Relaxed structures from a DFT study of Ga on Ge's site at the 90° Shockley partial in Ge (Fd-3m)

They can include metastable forms and reference structures, such as a clean host or a free molecule. Learned potentials proposed many of the starting structures, and made any amorphous part.

The defect in the dipole's cell (GaGe575, charge -1), relaxed in r2SCAN:
576
Lattice="19.6666 -19.7399 -0.006 21.9507 19.7399 -0.0039 0 0 16.0607" pbc="T T T"
Ge 24.104 -13.556 0.04
Ge 19.495 -12.735 0.038
Ge 26.371 -12.686 0.028
Ge 12.454 -10.283 0.037
Ge 19.464 -10.273 -0.006
Ge 14.793 -9.448 0
Ge 32.073 6.045 0.049
Ge 27.411 9.462 -0.005
Ge 29.752 10.293 0.033
Ge 15.835 12.698 0.031
Ge 22.709 12.747 0.039
Ge 18.101 13.57 0.041
Ge 25.021 13.57 0.049
Ge 21.935 -16.853 0.102
Ge 17.285 -16.019 0.095
Ge 17.183 -13.558 0.051
Ge 7.798 -6.943 0.056
Ge 10.13 -6.039 0.051
Ge 10.118 -3.516 0.072
Ge 33.171 -3.022 0.103
Ge 5.272 -2.867 0.117
Ge 36.929 2.878 0.111
Ge 9.039 3.03 0.116
Ge 32.081 3.52 0.072
Ge 4.537 3.731 0.102
Ge 34.405 6.952 0.052
Ge 17.999 16.024 0.099
Ge 24.916 16.032 0.095
Ge 20.269 16.867 0.104
Ge 39.62 -0.411 0.197
Ge 2.582 0.425 0.204
Ge 4.937 -0.406 0.27
Ge 37.264 0.417 0.266
Ge 32.712 -0.647 0.533
Ge 9.485 0.652 0.55
Ge 30.375 -0.615 1.511
Ge 11.861 0.667 1.491
Ge 29.91 -3.004 1.844
Ge 16.448 -0.414 1.761
Ge 23.4 -0.4 1.815
Ge 18.809 0.413 1.823
Ge 25.76 0.411 1.778
Ge 29.775 -10.223 1.934
Ge 32.086 -7.088 1.929
Ge 25.234 -6.982 1.938
Ge 20.666 -6.159 1.94
Ge 27.533 -6.17 1.914
Ge 20.78 -3.697 1.896
Ge 27.6 -3.73 1.879
Ge 13.73 -3.627 1.898
Ge 16.134 -2.863 1.89
Ge 23.111 -2.853 1.886
Ge 19.103 2.866 1.886
Ge 26.09 2.864 1.891
Ge 12.307 3.049 1.862
Ge 28.495 3.643 1.917
Ge 21.437 3.707 1.897
Ge 14.621 3.754 1.875
Ge 14.68 6.193 1.917
Ge 21.546 6.17 1.94
Ge 16.981 6.997 1.94
Ge 10.12 7.103 1.935
Ge 12.433 10.238 1.939
Ge 22.955 -12.728 2.041
Ge 15.971 -10.271 2.012
Ge 22.919 -10.272 1.993
Ge 18.3 -9.452 1.996
Ge 11.288 -9.419 2.045
Ge 25.209 -9.428 1.979
Ge 18.336 -6.987 1.951
Ge 11.303 -6.91 2.046
Ge 34.358 -6.246 2.038
Ge 13.663 -6.112 1.959
Ge 28.543 6.125 1.951
Ge 7.849 6.259 2.047
Ge 30.903 6.923 2.044
Ge 23.877 6.996 1.951
Ge 17 9.442 1.982
Ge 30.919 9.432 2.041
Ge 23.908 9.463 1.995
Ge 19.291 10.286 1.994
Ge 26.237 10.283 2.009
Ge 19.25 12.742 2.042
Ge 18.477 -16.846 2.111
Ge 20.768 -16.017 2.101
Ge 13.667 -13.587 2.07
Ge 20.662 -13.56 2.052
Ge 15.992 -12.745 2.052
Ge 6.585 -6.143 2.07
Ge 34.296 -3.815 2.101
Ge 6.504 -3.668 2.11
Ge 36.516 -2.882 2.111
Ge 8.824 -2.766 2.12
Ge 33.371 2.772 2.123
Ge 5.686 2.898 2.12
Ge 35.691 3.675 2.103
Ge 7.909 3.827 2.112
Ge 26.21 12.756 2.05
Ge 21.543 13.573 2.053
Ge 21.434 16.03 2.103
Ge 23.725 16.86 2.112
Ge 1.467 -0.416 2.205
Ge 40.736 0.429 2.197
Ge 36.147 -0.43 2.297
Ge 6.047 0.446 2.302
Ge 8.428 -0.323 2.486
Ge 33.761 0.322 2.484
Ge 12.929 -0.31 3.573
Ga 29.292 0.338 3.562
Ge 26.921 -0.411 3.741
Ge 15.328 0.425 3.744
Ge 19.931 -0.417 3.837
Ge 22.285 0.426 3.836
Ge 28.629 -9.438 3.943
Ge 28.631 -7.02 3.925
Ge 30.945 -6.311 3.923
Ge 24.115 -6.144 3.939
Ge 30.942 -3.909 3.882
Ge 17.286 -3.696 3.904
Ge 24.226 -3.688 3.896
Ge 19.646 -2.871 3.9
Ge 12.559 -2.76 3.897
Ge 26.533 -2.841 3.871
Ge 29.662 2.751 3.906
Ge 15.672 2.871 3.874
Ge 22.574 2.881 3.9
Ge 17.991 3.695 3.897
Ge 24.936 3.703 3.902
Ge 11.257 3.933 3.895
Ge 18.094 6.155 3.942
Ge 11.262 6.335 3.93
Ge 13.578 7.036 3.929
Ge 13.579 9.454 3.948
Ge 26.371 -12.686 4.043
Ge 19.463 -10.274 4.009
Ge 26.34 -10.252 3.991
Ge 14.796 -9.443 4.015
Ge 21.773 -9.445 3.995
Ge 14.827 -6.96 3.971
Ge 21.807 -6.985 3.952
Ge 17.181 -6.161 3.954
Ge 25.034 6.17 3.953
Ge 20.405 6.994 3.952
Ge 27.387 6.974 3.968
Ge 20.434 9.456 3.996
Ge 27.413 9.458 4.012
Ge 15.869 10.266 3.995
Ge 22.745 10.285 4.008
Ge 29.752 10.292 4.048
Ge 15.834 12.7 4.046
Ge 21.935 -16.853 4.117
Ge 17.284 -16.019 4.11
Ge 17.183 -13.558 4.065
Ge 24.104 -13.556 4.055
Ge 19.494 -12.735 4.053
Ge 12.458 -10.275 4.051
Ge 7.798 -6.943 4.072
Ge 10.13 -6.039 4.066
Ge 10.118 -3.516 4.088
Ge 33.165 -3.016 4.119
Ge 5.272 -2.867 4.132
Ge 36.928 2.879 4.124
Ge 9.039 3.03 4.131
Ge 32.073 3.546 4.082
Ge 4.537 3.731 4.117
Ge 32.084 6.058 4.062
Ge 34.41 6.963 4.067
Ge 22.709 12.747 4.054
Ge 18.101 13.571 4.056
Ge 25.021 13.57 4.064
Ge 17.998 16.025 4.113
Ge 24.916 16.031 4.11
Ge 20.268 16.867 4.119
Ge 39.621 -0.411 4.211
Ge 2.581 0.425 4.219
Ge 4.937 -0.407 4.285
Ge 37.266 0.418 4.277
Ge 32.698 -0.646 4.568
Ge 9.485 0.652 4.564
Ge 30.309 -0.666 5.483
Ge 11.862 0.668 5.506
Ge 16.448 -0.414 5.777
Ge 23.405 -0.4 5.84
Ge 18.809 0.413 5.838
Ge 25.766 0.412 5.754
Ge 29.775 -10.223 5.948
Ge 32.085 -7.087 5.941
Ge 27.53 -6.176 5.928
Ge 20.78 -3.697 5.912
Ge 27.595 -3.737 5.88
Ge 13.73 -3.627 5.913
Ge 29.912 -3.035 5.883
Ge 16.134 -2.862 5.905
Ge 23.112 -2.854 5.898
Ge 19.103 2.866 5.901
Ge 26.089 2.865 5.901
Ge 12.307 3.049 5.877
Ge 21.437 3.707 5.91
Ge 28.492 3.65 5.894
Ge 14.621 3.754 5.89
Ge 14.68 6.193 5.932
Ge 10.12 7.103 5.95
Ge 15.972 -10.269 6.027
Ge 22.918 -10.273 6.008
Ge 18.301 -9.452 6.011
Ge 25.208 -9.429 5.994
Ge 18.337 -6.986 5.967
Ge 25.231 -6.984 5.951
Ge 20.666 -6.159 5.955
Ge 13.663 -6.112 5.974
Ge 28.542 6.129 5.978
Ge 21.546 6.17 5.955
Ge 16.981 6.997 5.954
Ge 23.877 6.997 5.964
Ge 17 9.442 5.997
Ge 23.908 9.463 6.011
Ge 12.433 10.239 5.953
Ge 19.291 10.286 6.009
Ge 26.237 10.283 6.025
Ge 18.477 -16.847 6.126
Ge 20.768 -16.017 6.116
Ge 13.669 -13.584 6.083
Ge 20.662 -13.56 6.067
Ge 15.994 -12.743 6.067
Ge 22.954 -12.729 6.056
Ge 11.288 -9.419 6.06
Ge 11.303 -6.909 6.061
Ge 34.357 -6.244 6.053
Ge 6.585 -6.143 6.085
Ge 34.293 -3.812 6.114
Ge 6.504 -3.668 6.125
Ge 36.515 -2.881 6.126
Ge 8.824 -2.766 6.135
Ge 33.375 2.784 6.122
Ge 5.686 2.898 6.135
Ge 35.695 3.679 6.118
Ge 7.908 3.827 6.127
Ge 7.849 6.258 6.062
Ge 30.903 6.924 6.056
Ge 30.919 9.433 6.058
Ge 19.25 12.742 6.057
Ge 26.21 12.756 6.066
Ge 21.544 13.573 6.068
Ge 21.434 16.03 6.118
Ge 23.725 16.86 6.126
Ge 1.468 -0.415 6.221
Ge 40.736 0.429 6.212
Ge 36.155 -0.427 6.311
Ge 6.047 0.446 6.316
Ge 8.428 -0.323 6.501
Ge 33.774 0.338 6.486
Ge 12.928 -0.31 7.589
Ge 29.294 0.308 7.574
Ge 26.886 -0.408 7.748
Ge 15.327 0.425 7.759
Ge 28.63 -7.024 7.939
Ge 30.948 -6.33 7.945
Ge 30.95 -3.932 7.909
Ge 17.284 -3.697 7.92
Ge 24.226 -3.683 7.909
Ge 19.644 -2.872 7.915
Ge 26.545 -2.856 7.881
Ge 12.558 -2.76 7.912
Ge 19.927 -0.418 7.854
Ge 22.279 0.427 7.85
Ge 29.643 2.765 7.9
Ge 15.672 2.87 7.889
Ge 22.571 2.882 7.915
Ge 17.991 3.695 7.912
Ge 24.933 3.704 7.911
Ge 11.257 3.932 7.91
Ge 11.262 6.334 7.945
Ge 13.578 7.035 7.943
Ge 19.464 -10.272 8.024
Ge 26.339 -10.253 8.007
Ge 14.793 -9.447 8.03
Ge 21.775 -9.443 8.011
Ge 28.629 -9.442 7.959
Ge 14.825 -6.963 7.986
Ge 21.808 -6.983 7.968
Ge 17.179 -6.163 7.969
Ge 24.118 -6.142 7.954
Ge 18.094 6.155 7.956
Ge 25.032 6.172 7.968
Ge 20.404 6.995 7.967
Ge 27.383 6.981 7.985
Ge 13.579 9.454 7.962
Ge 20.434 9.456 8.011
Ge 27.411 9.463 8.03
Ge 15.869 10.265 8.009
Ge 22.745 10.285 8.023
Ge 21.935 -16.853 8.132
Ge 17.286 -16.018 8.125
Ge 17.184 -13.557 8.081
Ge 24.104 -13.557 8.07
Ge 19.496 -12.735 8.069
Ge 26.371 -12.687 8.058
Ge 12.454 -10.281 8.066
Ge 7.798 -6.942 8.088
Ge 10.13 -6.038 8.082
Ge 10.118 -3.516 8.103
Ge 33.165 -3.018 8.136
Ge 5.272 -2.867 8.147
Ge 36.93 2.88 8.139
Ge 9.038 3.03 8.146
Ge 32.083 3.524 8.095
Ge 4.538 3.73 8.132
Ge 32.074 6.048 8.076
Ge 34.406 6.954 8.081
Ge 29.752 10.294 8.064
Ge 15.835 12.699 8.06
Ge 22.709 12.747 8.069
Ge 18.101 13.57 8.071
Ge 25.021 13.57 8.079
Ge 17.998 16.024 8.127
Ge 24.916 16.032 8.125
Ge 20.269 16.867 8.134
Ge 39.624 -0.411 8.228
Ge 2.582 0.425 8.234
Ge 4.938 -0.406 8.3
Ge 37.269 0.419 8.294
Ge 32.718 -0.638 8.567
Ge 9.484 0.652 8.579
Ge 30.341 -0.654 9.518
Ge 11.86 0.667 9.521
Ge 16.446 -0.414 9.792
Ge 25.765 0.422 9.784
Ge 27.532 -6.18 9.943
Ge 20.779 -3.697 9.927
Ge 27.59 -3.74 9.9
Ge 13.729 -3.628 9.928
Ge 29.905 -3.038 9.889
Ge 16.132 -2.863 9.921
Ge 23.112 -2.855 9.914
Ge 23.402 -0.402 9.851
Ge 18.807 0.413 9.854
Ge 19.102 2.866 9.916
Ge 26.078 2.872 9.916
Ge 12.307 3.048 9.892
Ge 28.483 3.636 9.92
Ge 21.436 3.708 9.926
Ge 14.621 3.753 9.905
Ge 14.68 6.192 9.946
Ge 15.971 -10.271 10.042
Ge 22.918 -10.273 10.024
Ge 29.776 -10.225 9.964
Ge 18.3 -9.452 10.026
Ge 25.209 -9.43 10.01
Ge 32.089 -7.095 9.962
Ge 18.336 -6.987 9.982
Ge 25.231 -6.984 9.967
Ge 20.666 -6.159 9.97
Ge 13.662 -6.113 9.989
Ge 28.543 6.123 9.986
Ge 21.544 6.171 9.97
Ge 16.981 6.996 9.969
Ge 23.875 6.997 9.98
Ge 10.121 7.101 9.966
Ge 17 9.441 10.011
Ge 23.907 9.464 10.026
Ge 12.435 10.232 9.971
Ge 19.291 10.286 10.024
Ge 26.235 10.286 10.041
Ge 18.478 -16.846 10.141
Ge 20.769 -16.016 10.132
Ge 13.668 -13.586 10.099
Ge 20.663 -13.559 10.083
Ge 15.993 -12.744 10.082
Ge 22.955 -12.729 10.071
Ge 11.287 -9.421 10.075
Ge 11.302 -6.911 10.076
Ge 34.358 -6.245 10.068
Ge 6.585 -6.142 10.101
Ge 34.295 -3.813 10.131
Ge 6.504 -3.667 10.141
Ge 36.518 -2.884 10.141
Ge 33.379 2.776 10.143
Ge 35.697 3.678 10.133
Ge 7.909 3.826 10.142
Ge 7.849 6.258 10.077
Ge 30.903 6.92 10.072
Ge 30.918 9.431 10.072
Ge 19.251 12.742 10.072
Ge 26.209 12.758 10.082
Ge 21.544 13.573 10.083
Ge 21.435 16.03 10.133
Ge 23.726 16.861 10.141
Ge 8.824 -2.766 10.15
Ge 1.469 -0.415 10.236
Ge 40.739 0.43 10.228
Ge 5.686 2.898 10.151
Ge 36.157 -0.431 10.325
Ge 6.048 0.446 10.332
Ge 8.428 -0.323 10.517
Ge 33.775 0.331 10.507
Ge 12.926 -0.311 11.603
Ge 29.282 0.318 11.596
Ge 26.881 -0.411 11.771
Ge 15.324 0.425 11.774
Ge 30.949 -3.921 11.922
Ge 17.284 -3.697 11.935
Ge 24.223 -3.683 11.926
Ge 19.644 -2.872 11.931
Ge 26.543 -2.858 11.902
Ge 12.557 -2.761 11.927
Ge 19.929 -0.417 11.867
Ge 22.283 0.427 11.866
Ge 29.645 2.77 11.924
Ge 15.671 2.87 11.904
Ge 22.569 2.883 11.93
Ge 17.99 3.696 11.927
Ge 24.93 3.706 11.932
Ge 11.257 3.932 11.925
Ge 19.464 -10.272 12.039
Ge 26.34 -10.253 12.022
Ge 14.793 -9.448 12.045
Ge 21.775 -9.443 12.026
Ge 28.63 -9.441 11.974
Ge 14.825 -6.963 12.002
Ge 21.808 -6.983 11.983
Ge 28.632 -7.022 11.956
Ge 30.948 -6.323 11.956
Ge 17.179 -6.164 11.984
Ge 24.119 -6.142 11.97
Ge 18.093 6.155 11.972
Ge 25.03 6.173 11.983
Ge 11.262 6.333 11.961
Ge 13.579 7.032 11.959
Ge 20.404 6.995 11.983
Ge 27.384 6.974 11.999
Ge 13.581 9.449 11.979
Ge 20.433 9.456 12.026
Ge 27.412 9.459 12.043
Ge 15.87 10.263 12.024
Ge 22.744 10.285 12.039
Ge 21.935 -16.853 12.148
Ge 17.286 -16.019 12.14
Ge 17.184 -13.557 12.096
Ge 24.105 -13.556 12.085
Ge 19.496 -12.735 12.084
Ge 26.371 -12.687 12.073
Ge 12.454 -10.282 12.082
Ge 7.797 -6.944 12.103
Ge 10.129 -6.04 12.097
Ge 10.117 -3.517 12.118
Ge 32.087 3.523 12.114
Ge 4.538 3.731 12.148
Ge 32.074 6.047 12.093
Ge 34.406 6.953 12.097
Ge 29.752 10.292 12.079
Ge 15.836 12.697 12.075
Ge 22.709 12.748 12.084
Ge 18.103 13.569 12.086
Ge 25.02 13.572 12.095
Ge 18.001 16.023 12.143
Ge 24.916 16.033 12.141
Ge 20.27 16.867 12.149
Ge 33.168 -3.019 12.153
Ge 5.272 -2.866 12.162
Ge 39.624 -0.411 12.241
Ge 36.93 2.878 12.155
Ge 9.038 3.03 12.162
Ge 4.937 -0.406 12.316
Ge 2.582 0.425 12.25
Ge 37.269 0.418 12.309
Ge 32.72 -0.64 12.587
Ge 9.485 0.652 12.595
Ge 30.342 -0.653 13.528
Ge 11.861 0.667 13.536
Ge 16.445 -0.414 13.806
Ge 25.768 0.422 13.811
Ge 20.779 -3.697 13.943
Ge 27.591 -3.738 13.921
Ge 13.729 -3.628 13.943
Ge 29.906 -3.036 13.906
Ge 16.132 -2.863 13.935
Ge 23.113 -2.854 13.932
Ge 23.404 -0.402 13.868
Ge 18.805 0.414 13.867
Ge 19.102 2.866 13.931
Ge 26.078 2.873 13.935
Ge 12.307 3.048 13.908
Ge 28.482 3.637 13.945
Ge 21.436 3.708 13.943
Ge 14.621 3.753 13.921
Ge 22.919 -10.272 14.039
Ge 29.776 -10.224 13.98
Ge 18.3 -9.452 14.042
Ge 25.209 -9.429 14.025
Ge 32.089 -7.094 13.973
Ge 18.336 -6.987 13.997
Ge 25.232 -6.984 13.984
Ge 20.666 -6.159 13.986
Ge 27.533 -6.178 13.96
Ge 13.662 -6.114 14.005
Ge 28.543 6.123 14.002
Ge 14.68 6.192 13.963
Ge 21.544 6.171 13.985
Ge 16.981 6.996 13.985
Ge 23.875 6.997 13.997
Ge 10.121 7.102 13.981
Ge 17 9.442 14.028
Ge 23.907 9.464 14.041
Ge 12.435 10.233 13.983
Ge 19.291 10.286 14.04
Ge 20.769 -16.016 14.147
Ge 13.668 -13.587 14.115
Ge 20.662 -13.559 14.098
Ge 15.993 -12.745 14.098
Ge 22.955 -12.728 14.086
Ge 15.971 -10.271 14.057
Ge 11.287 -9.422 14.091
Ge 11.302 -6.911 14.092
Ge 34.36 -6.249 14.082
Ge 6.585 -6.143 14.116
Ge 34.298 -3.818 14.147
Ge 35.697 3.677 14.149
Ge 7.85 6.258 14.093
Ge 30.903 6.919 14.089
Ge 30.918 9.43 14.088
Ge 26.235 10.286 14.054
Ge 19.251 12.742 14.088
Ge 26.209 12.758 14.095
Ge 21.544 13.573 14.098
Ge 21.434 16.03 14.149
Ge 18.478 -16.846 14.157
Ge 6.504 -3.668 14.155
Ge 36.519 -2.885 14.155
Ge 8.823 -2.766 14.166
Ge 40.736 0.429 14.244
Ge 33.378 2.774 14.164
Ge 5.686 2.898 14.166
Ge 7.909 3.827 14.158
Ge 23.725 16.861 14.157
Ge 1.467 -0.415 14.251
Ge 36.157 -0.433 14.339
Ge 6.048 0.446 14.348
Ge 8.428 -0.323 14.532
Ge 33.778 0.329 14.527
Ge 12.928 -0.311 15.619
Ge 29.299 0.304 15.62
Ge 26.889 -0.408 15.798
Ge 15.327 0.424 15.79
Ge 30.951 -3.924 15.939
Ge 17.283 -3.697 15.949
Ge 24.226 -3.682 15.943
Ge 19.643 -2.872 15.946
Ge 26.545 -2.855 15.922
Ge 12.558 -2.76 15.943
Ge 19.925 -0.418 15.879
Ge 22.276 0.428 15.879
Ge 29.641 2.762 15.948
Ge 15.672 2.87 15.92
Ge 22.571 2.882 15.945
Ge 17.991 3.696 15.943
Ge 11.258 3.932 15.941
Ge 26.34 -10.252 16.038
Ge 21.775 -9.443 16.041
Ge 28.63 -9.44 15.989
Ge 14.825 -6.963 16.017
Ge 21.809 -6.982 15.998
Ge 28.632 -7.021 15.973
Ge 30.949 -6.323 15.968
Ge 17.179 -6.164 15.999
Ge 24.119 -6.141 15.986
Ge 24.935 3.704 15.955
Ge 18.094 6.155 15.987
Ge 25.032 6.172 15.998
Ge 11.262 6.334 15.976
Ge 13.578 7.035 15.975
Ge 20.404 6.995 15.998
Ge 27.383 6.979 16.013
Ge 13.579 9.453 15.995
Ge 20.434 9.456 16.042
Ge 15.87 10.264 16.04
Ge 22.745 10.285 16.054
